{"formula": "rhombohedral Na2NpI6 (sodium neptunium iodide)", "sg": "No. 148", "xc": "r²SCAN+rVV10", "electron DOS mass mde [m_0]": 11, "300 K effective density of conduction-band states NC [cm^-3]": 8.6e+20, "energy difference from the first conduction band to the next with the same spin [eV]": 0.00, "hole effective mass mp* [m_0]": 7.1, "mh* (DOS) [m_0]": 6.3, "Nv at room temperature [cm^-3]": 3.9e+20}
{"formula": "Na4U3RuN8", "sg": "R-3m", "xc": "r2SCAN", "electron DOS mass mde [m_0]": 2.1, "300 K effective density of conduction-band states NC [cm^-3]": 7.7e+19, "gap to the next-higher conduction band [eV]": 0.27, "hole effective mass mp* [m_0]": 1.4, "mh* (DOS) [m_0]": 1.2, "Nv at room temperature [cm^-3]": 3.5e+19}
{"formula": "NaAuS4O14", "sg": "P21/c", "xc": "r2SCAN", "electron DOS mass mde [m_0]": 25, "300 K effective density of conduction-band states NC [cm^-3]": 3.2e+21, "gap to the next-higher conduction band [eV]": 0.00, "hole effective mass mp* [m_0]": 11, "mh* (DOS) [m_0]": 7.8, "Nv at room temperature [cm^-3]": 5.4e+20}
{"formula": "orthorhombic LiIn2VCl5 (lithium indium vanadium chloride)", "sg": "No. 36", "xc": "r²SCAN+U+rVV10", "electron DOS mass mde [m_0]": 1.6, "300 K effective density of conduction-band states NC [cm^-3]": 5.1e+19, "energy difference from the first conduction band to the next with the same spin [eV]": 0.24, "energy separation to the opposite-spin conduction band minimum [eV]": 0.00, "hole effective mass mp* [m_0]": 2.5, "mh* (DOS) [m_0]": 1.7}
{"formula": "trigonal Ba3CaSn2O6 (barium calcium tin oxide)", "sg": "No. 164", "xc": "r2SCAN", "electron DOS mass mde [m_0]": 1.0, "300 K effective density of conduction-band states NC [cm^-3]": 2.7e+19, "gap to the next-higher conduction band [eV]": 1.96, "hole effective mass mp* [m_0]": 0.91, "mh* (DOS) [m_0]": 0.93, "Nv at room temperature [cm^-3]": 2.2e+19}
{"formula": "triclinic C17H10ClN3O2", "sg": "No. 2", "xc": "r²SCAN+rVV10", "electron DOS mass mde [m_0]": 4.7, "300 K effective density of conduction-band states NC [cm^-3]": 2.6e+20, "gap to the next-higher conduction band [eV]": 0.01, "hole effective mass mp* [m_0]": 12, "mh* (DOS) [m_0]": 8.9, "Nv at room temperature [cm^-3]": 6.7e+20}
{"formula": "trigonal KNaNpBr6 (potassium sodium neptunium bromide)", "sg": "No. 163", "xc": "r²SCAN+rVV10", "electron DOS mass mde [m_0]": 10, "300 K effective density of conduction-band states NC [cm^-3]": 8.5e+20, "energy difference from the first conduction band to the next with the same spin [eV]": 0.00, "energy separation to the opposite-spin conduction band minimum [eV]": 0.61, "hole effective mass mp* [m_0]": 11, "mh* (DOS) [m_0]": 8.3}
{"formula": "PuHICl", "sg": "R3m", "xc": "r²SCAN+rVV10", "electron DOS mass mde [m_0]": 22, "300 K effective density of conduction-band states NC [cm^-3]": 2.6e+21, "energy difference from the first conduction band to the next with the same spin [eV]": 0.00, "hole effective mass mp* [m_0]": 38, "mh* (DOS) [m_0]": 19, "Nv at room temperature [cm^-3]": 2.1e+21}
{"formula": "Ba4SbPO", "sg": "I4mm", "xc": "r²SCAN+rVV10", "electron DOS mass mde [m_0]": 0.34, "300 K effective density of conduction-band states NC [cm^-3]": 4.9e+18, "gap to the next-higher conduction band [eV]": 0.42, "hole effective mass mp* [m_0]": 0.40, "mh* (DOS) [m_0]": 0.88, "Nv at room temperature [cm^-3]": 2.1e+19}
{"formula": "monoclinic Li2Pb3Br8 (lithium lead bromide)", "sg": "No. 12", "xc": "r²SCAN+rVV10", "electron DOS mass mde [m_0]": 0.76, "300 K effective density of conduction-band states NC [cm^-3]": 1.7e+19, "gap to the next-higher conduction band [eV]": 0.55, "hole effective mass mp* [m_0]": 1.3, "mh* (DOS) [m_0]": 1.6, "Nv at room temperature [cm^-3]": 5.2e+19}
{"formula": "monoclinic Ca4BiI5 (calcium bismuth iodide)", "sg": "No. 12", "xc": "r²SCAN+rVV10", "electron DOS mass mde [m_0]": 0.70, "300 K effective density of conduction-band states NC [cm^-3]": 1.5e+19, "gap to the next-higher conduction band [eV]": 0.55, "hole effective mass mp* [m_0]": 0.68, "mh* (DOS) [m_0]": 1.5, "Nv at room temperature [cm^-3]": 4.8e+19}
{"formula": "SrThN2", "sg": "R-3m", "xc": "r2SCAN", "electron DOS mass mde [m_0]": 1.1, "300 K effective density of conduction-band states NC [cm^-3]": 3e+19, "gap to the next-higher conduction band [eV]": 2.73, "hole effective mass mp* [m_0]": 0.92, "mh* (DOS) [m_0]": 2.7, "Nv at room temperature [cm^-3]": 1.1e+20}
{"formula": "monoclinic LaSc3S6 (lanthanum scandium sulfide)", "sg": "No. 11", "xc": "r2SCAN", "electron DOS mass mde [m_0]": 0.90, "300 K effective density of conduction-band states NC [cm^-3]": 2.1e+19, "gap to the next-higher conduction band [eV]": 0.54, "hole effective mass mp* [m_0]": 0.61, "mh* (DOS) [m_0]": 0.72, "Nv at room temperature [cm^-3]": 1.5e+19}
{"formula": "triclinic Li6Co2O7 (lithium cobalt oxide)", "sg": "No. 2", "xc": "r²SCAN+U", "electron DOS mass mde [m_0]": 6.4, "300 K effective density of conduction-band states NC [cm^-3]": 4e+20, "energy difference from the first conduction band to the next with the same spin [eV]": 0.44, "hole effective mass mp* [m_0]": 3.7, "mh* (DOS) [m_0]": 6.3, "Nv at room temperature [cm^-3]": 3.9e+20}
{"formula": "monoclinic C3H16As2N2O8", "sg": "No. 15", "xc": "r²SCAN+rVV10", "electron DOS mass mde [m_0]": 0.83, "300 K effective density of conduction-band states NC [cm^-3]": 1.9e+19, "gap to the next-higher conduction band [eV]": 0.47, "hole effective mass mp* [m_0]": 41, "mh* (DOS) [m_0]": 27, "Nv at room temperature [cm^-3]": 3.5e+21}
{"formula": "RbKBr2", "sg": "P4/mmm", "xc": "r²SCAN+rVV10", "electron DOS mass mde [m_0]": 0.38, "300 K effective density of conduction-band states NC [cm^-3]": 6e+18, "gap to the next-higher conduction band [eV]": 1.11, "hole effective mass mp* [m_0]": 2.9, "mh* (DOS) [m_0]": 5.9, "Nv at room temperature [cm^-3]": 3.6e+20}
{"formula": "monoclinic K3La2PrS6 (potassium lanthanum praseodymium sulfide)", "sg": "No. 12", "xc": "r²SCAN+rVV10", "electron DOS mass mde [m_0]": 1.4, "300 K effective density of conduction-band states NC [cm^-3]": 4e+19, "gap to the next-higher conduction band [eV]": 0.32, "hole effective mass mp* [m_0]": 1.5, "mh* (DOS) [m_0]": 2.4, "Nv at room temperature [cm^-3]": 9.2e+19}
{"formula": "tetragonal RbK2BN2", "sg": "No. 139", "xc": "r2SCAN", "electron DOS mass mde [m_0]": 0.43, "300 K effective density of conduction-band states NC [cm^-3]": 7.1e+18, "gap to the next-higher conduction band [eV]": 2.28, "hole effective mass mp* [m_0]": 3.3, "mh* (DOS) [m_0]": 8.8, "Nv at room temperature [cm^-3]": 6.5e+20}
{"formula": "monoclinic Ba6As2PCl3", "sg": "No. 12", "xc": "r²SCAN+rVV10", "electron DOS mass mde [m_0]": 1.1, "300 K effective density of conduction-band states NC [cm^-3]": 3e+19, "gap to the next-higher conduction band [eV]": 0.45, "hole effective mass mp* [m_0]": 4.7, "mh* (DOS) [m_0]": 7.8, "Nv at room temperature [cm^-3]": 5.5e+20}
{"formula": "C16H17NO2S", "sg": "P21", "xc": "r²SCAN+rVV10", "electron DOS mass mde [m_0]": 6.8, "300 K effective density of conduction-band states NC [cm^-3]": 4.5e+20, "gap to the next-higher conduction band [eV]": 0.00, "hole effective mass mp* [m_0]": 25, "mh* (DOS) [m_0]": 11, "Nv at room temperature [cm^-3]": 9.3e+20}
{"formula": "monoclinic SnNbI6 (tin niobium iodide)", "sg": "No. 12", "xc": "r²SCAN+rVV10", "electron DOS mass mde [m_0]": 3.0, "300 K effective density of conduction-band states NC [cm^-3]": 1.3e+20, "energy difference from the first conduction band to the next with the same spin [eV]": 0.05, "hole effective mass mp* [m_0]": 10, "mh* (DOS) [m_0]": 10, "Nv at room temperature [cm^-3]": 8.3e+20}
{"formula": "hexagonal Na3LaMn3O3(AsO4)3", "sg": "No. 176", "xc": "r²SCAN+U", "electron DOS mass mde [m_0]": 4.2, "300 K effective density of conduction-band states NC [cm^-3]": 2.2e+20, "energy difference from the first conduction band to the next with the same spin [eV]": 0.00, "energy separation to the opposite-spin conduction band minimum [eV]": 1.41, "hole effective mass mp* [m_0]": 5.0, "mh* (DOS) [m_0]": 4.2}
{"formula": "rhombohedral SrMgSbBr", "sg": "No. 166", "xc": "r²SCAN+rVV10", "electron DOS mass mde [m_0]": 1.0, "300 K effective density of conduction-band states NC [cm^-3]": 2.7e+19, "gap to the next-higher conduction band [eV]": 0.59, "hole effective mass mp* [m_0]": 1.0, "mh* (DOS) [m_0]": 2.3, "Nv at room temperature [cm^-3]": 8.8e+19}
{"formula": "K2ScSbTe4", "sg": "P2/m", "xc": "r²SCAN+rVV10", "electron DOS mass mde [m_0]": 0.52, "300 K effective density of conduction-band states NC [cm^-3]": 9.4e+18, "gap to the next-higher conduction band [eV]": 0.09, "hole effective mass mp* [m_0]": 0.88, "mh* (DOS) [m_0]": 1.9, "Nv at room temperature [cm^-3]": 6.7e+19}